At the RPBE on rescaled r2SCAN geometries level, B trapped at a vacancy of Ir in IrO2 (P42/mnm) (remark: not checked against measurements) shows a log₁₀(N_vac/N_host) for a trapped B fraction of 0.5 at T = 100 °C of -54.6, a log₁₀(N_vac/N_host) for a trapped B fraction of 0.5 at T = 400 °C of -30.6 and a log₁₀(N_vac/N_host) for a trapped B fraction of 0.5 at T = 800 °C of -19.5.
At the r2SCAN+rVV10 on rescaled r2SCAN geometries level, B bound to the Zr vacancy in zirconium disilicide (Cmcm) (remark: not checked against measurements) shows a log₁₀(N_vac/N_host) for a trapped B fraction of 0.5 at T = 100 °C of -21.4, a log₁₀(N_vac/N_host) for a trapped B fraction of 0.5 at T = 400 °C of -12.3 and a log₁₀(N_vac/N_host) for a trapped B fraction of 0.5 at T = 800 °C of -8.1.